According to PBEsol ΔSCF on r²SCAN+rVV10 geometries, an N atom (in C9H17N2Zr; bonded to 2 C and Zr) of the adsorbed product of the step O-H* + ZrCp(NMe2)3 → O-Zr(C5H5)(NMe2)2* + HNMe2 on OH-terminated amorphous HfO2 (6.7 OH nm⁻²) (θ = 0.84 nm⁻²) (remark: not checked against measurements; one small patch, and a learned potential made the glass; the product may have lower forms) has a N 1s core-level shift (CLS) vs. gas-phase CpZr(NMe2)3 N bonded to 2 C and Zr, mean of 3 alike atoms of -0.96 eV.